{"compound": "orthorhombic Mo10B5C", "space_group": "Cmme, No. 67", "system": "intermediate defect pair", "method": "DFT-r2SCAN", "closest separation of the C atom pair [Å]": 4.135}
{"compound": "Sr2TaNb4CO8", "space_group": "Fmm2", "system": "middle pair", "method": "DFT-r2SCAN", "closest separation of the C atom pair [Å]": 3.749}